Formula & Symmetry & System & Theory & Bulk modulus B [GPa] & experiment \\
\hline
Ga2AlSbAs2 & I-4m2, no. 119 & - & PET-OMat-S (machine-learned potential) & 56 & - \\
B3 BeSe & - & under 4 GPa pressure & GGA-PBEsol & 95 & BeSe (zincblende, F-43m) at ambient pressure: bulk modulus 92 GPa \\
Pt-Ga compound Pt3Ga & I4/mcm, no. 140 & - & GGA-PBEsol & 247 & - \\
strontium cadmium arsenide (SrCd2As2) & P-3m1, no. 164 & - & GGA-PBEsol & 53 & - \\